Simulation summary

Formula; Symmetry; Functional; Result
CaSrSi; Pnma; HSE; enthalpy of formation -0.48 eV per atom
TiHf7O16; P-1; Boltzmann equation in r²SCAN; mean relative phonon linewidth at 300 K (r2SCAN) 1.8 %